DFT results

When a cubic K₂Se(110)/monoclinic La₂Si₂O₇(011) junction is calculated with r2SCAN+rVV10, the W_sep is 0.982 J/m², the smallest cross-interface atomic separation is 2.57 Å and the potential step due to the interface dipole is 0.812 eV. When the rhombohedral MgTiO₃(011̄2)/stannite-type Cu₂CdSnTe₄(101) interface is calculated with r2SCAN+rVV10 with HSE06 band edges, the valence band discontinuity ΔEv (positive if higher in the film) is -3.59 eV and the conduction band discontinuity ΔEc (positive if higher in the film) is 1.17 eV. We ran r2SCAN on Sc₄Ga₂O in I4/mmm and found that its weight gain in the first step of aluminum uptake is 2.8 %. When the tetragonal RbAlF₄(100)/γ-Li₃PO₄(110) interface, coincidence cell 2 is calculated with r2SCAN+rVV10 with HSE06 band edges, the valence band discontinuity ΔEv (positive if higher in the film) is -1.99 eV and the conduction band discontinuity ΔEc (positive if higher in the film) is -0.290 eV.